Calculated properties

HSEsol gives rhombohedral RhPdCu₂ZnAl₃ [R3m] an average volume per atom of 13.1 Å^3/atom.
r²SCAN predicts that Y3Si [Pnma] (remark: the magnetic order is undecided) has a total magnetic moment per atom of 0.28 μ_B/atom.
r2SCAN+U gives triclinic Ba₁₆CuV₇F₄₈ [P1̄] (remark: the magnetic order is undecided) a total magnetic moment per atom of 0.11 μ_B/atom.
r²SCAN predicts that YCu6Al6 [Immm] has a ΔHf of -0.39 eV/atom.
r2SCAN+rVV10 gives cubic K₂HgTe [Fm3̄m] a total magnetic moment per atom of 0.00 μ_B/atom.
r2SCAN+D4 predicts that trigonal Hg₂GeI₆ [P3̄m1] has a total magnetic moment per atom of 0.00 μ_B/atom.
r²SCAN gives the (112) surface of SmAu2Si2 [I4/mmm] a work function Φ of 4.48 eV.
r²SCAN gives Pr3AsO6 [Cc] (remark: 4f moments left out) a total magnetic moment per atom of 0.00 μ_B/atom.